{"formula": "MgZrNi2", "sg": "Amm2", "case": "(010) surface, 10.1 Å film", "xc": "TASK", "DOS near E_F (about ±0.2 eV) [states/eV per atom]": 0.651}
{"formula": "Be1 S5 Zn4 (100) surface", "sg": "I-4m2, No. 119", "case": "5.6 Å thick layer", "xc": "mBEEF", "VBM depth below vacuum [eV]": 6.43}
{"formula": "S1 Se1 Te1 Zn3", "sg": "Imm2, No. 44", "xc": "Stillinger-Weber (force field)", "remark": "without LO-TO splitting", "highest-frequency Γ mode without LO–TO splitting [cm-1]": 426}
{"formula": "Ca1 P1 Pd2 Si1", "sg": "I4mm, No. 107", "case": "neutral Si-on-Pd antisite defect, 25-atom host supercell, chemical potentials taken from the elemental phases", "xc": "PBEsol", "formation enthalpy [eV]": 1.57}
{"formula": "In2 La6 Sb1", "case": "thin film exposing the (10-10) face, thickness t ≈ 8 Å (ordered-cell indices), Al substitution at the outermost In sites", "xc": "HSE06", "calculated bandgap energy [eV]": 0.00}
{"formula": "InAlS3", "sg": "C2/m", "case": "sheet, 2 layers", "xc": "HSE06+D3", "mean nearest-neighbour (NN) spacing [Å]": 2.309, "thickness d from the bottommost to the topmost atom [Å]": 17.92, "mean spacing of neighbouring layers [Å]": 10.01}
{"formula": "In1 Mg3 Pd1", "case": "thin film exposing the (001) face, thickness t ≈ 9 Å (ordered-cell indices), Sn substitution at the outermost In sites", "xc": "PBEsol", "mean nearest-neighbour (NN) spacing [Å]": 2.713, "thickness d from the bottommost to the topmost atom [Å]": 6.759, "nearest-neighbour distance from a substitution site to the rest of the slab [Å]": 2.783}
{"formula": "B1 N2 Sc1 (11-20) surface", "sg": "P3m1, No. 156", "case": "9.1 Å thick layer", "xc": "HSE06", "calculated minimum direct band gap [eV]": 1.766}
{"formula": "Tl2HgSiTe4", "sg": "I-42m", "case": "(001) surface, 7.0 Å film", "xc": "LDA", "remark": "doubtful: it includes the strain energy of another functional's geometry", "surface formation energy [J m-2]": 0.68}
{"formula": "Al4 C5 Zr2", "sg": "R-3m, No. 166", "case": "Au at the Zr position, 1 out of 8", "xc": "PET-OMAD-S (machine-learned potential)", "ΔE_sub [eV]": 6.47}
{"formula": "Fe3 Mn1 Ni3 Pt1 (110) surface", "sg": "P4mm, No. 99", "case": "7.3 Å thick layer", "xc": "PBEsol", "surface formation energy [J m-2]": 2.47}
{"formula": "Cr1 Cs2 F6 Na1", "sg": "Fm-3m, No. 225", "case": "neutral Cr vacancy defect, cell size N_atoms = 40", "xc": "r²SCAN", "net spin magnetisation per cell [μ_B]": 6, "largest atomic spin magnetic moment [μ_B]": 1.868}
{"formula": "Al1 C1 Zr3", "sg": "Cmcm, No. 63", "case": "neutral C vacancy defect, cell size N_atoms = 30", "xc": "r2SCAN+SOC", "DOS near E_F (about ±0.4 eV) [states/eV per atom]": 0.703}
{"formula": "MgZn3Si2O8", "sg": "Imm2", "xc": "r²SCAN", "length of lattice vector a [Å]": 5.628, "lattice parameter b [Å]": 5.753, "length of lattice vector c [Å]": 8.445}
{"formula": "Ga3P2As", "sg": "C222", "case": "neutral Ga-on-P antisite (site 3 of 3), 24-atom cell, from the pure elements", "xc": "PBEsol", "remark": "doubtful", "formation enthalpy [eV]": 2.02}
{"formula": "Ag1 Au4 Cu3 Sn4", "sg": "C2/m, No. 12", "xc": "r²SCAN", "length of lattice vector a [Å]": 5.827, "lattice parameter b [Å]": 13.04, "length of lattice vector c [Å]": 5.910, "ρ [g/cm3]": 11.55, "mean nearest-neighbour (NN) spacing [Å]": 2.701, "cell angle beta (conventional cell) [degrees]": 91.11}
{"formula": "BaPtBi", "sg": "P-6m2", "case": "neutral H interstitial, 24-atom cell, from the pure elements", "xc": "PET-MAD-S 1.6 (machine-learned potential)", "formation enthalpy [eV]": -0.10}
{"formula": "Al3 Ir1", "sg": "P63/mmc, No. 194", "case": "In at the Al position (3-fold site), dopant: In, 16.7%", "xc": "PBEsol", "DOS near E_F (about ±0.4 eV) [states/eV per atom]": 0.254}
{"formula": "Fe1 Ni2 (101) surface", "sg": "I41/amd, No. 141", "case": "10.3 Å thick layer", "xc": "PBEsol", "surface formation energy [J m-2]": 2.82}
{"formula": "Au1 La1 O1 S1", "sg": "Cmme, No. 67", "case": "neutral Au vacancy defect, 32-atom host supercell, chemical potentials taken from the elemental phases", "xc": "MS0", "remark": "doubtful: it includes the strain energy of another functional's geometry", "formation enthalpy [eV]": 0.51}
{"formula": "Mg1 N2 Zr1 (110) surface", "sg": "I41/amd, No. 141", "case": "7.9 Å thick layer", "xc": "r²SCAN", "conduction band minimum below the vacuum level [eV]": 2.75}
{"formula": "Ge2 Si2 Ti1 W1", "sg": "F222, No. 22", "xc": "HSE06", "cell volume per atom [Å³/atom]": 14.5}
{"formula": "MgYCu", "sg": "P-62m", "xc": "PBEsol", "cell volume per atom [Å³/atom]": 20.6}
{"formula": "ordered HfSiTe0.25S0.75", "sg": "I4mm, No. 107", "xc": "PET-OMat-S (machine-learned potential)", "remark": "doubtful: it relaxed to a cell whose proportions differ from the given one's by over 8%", "cell volume per atom [Å³/atom]": 19.5}